Calculated properties

Calculations on MgZrO3 in #148 with r2SCAN yield a static dielectric constant of 15.
With r²SCAN+U, with HSE06's ε∞, we obtain for LuMoO4 in #15 a static dielectric constant of 20.
With r²SCANh, we obtain for MgCdZn2S4 in #7 a static dielectric constant of 8.
Calculations on La3In5O12 in #230 with r²SCANh yield a static dielectric constant of 14.